[r2SCAN meta-GGA] orthorhombic Sn2AuNi5 (space group Ama2): DOS near EF (about ±0.4 eV) = 0.652 states/eV per atom
[SevenNet-l3i5 (machine-learned potential)] Co2AgCu (space group I4/mmm), Pd substituting for Cu, 1 in 9: substitutional energy = -0.45 eV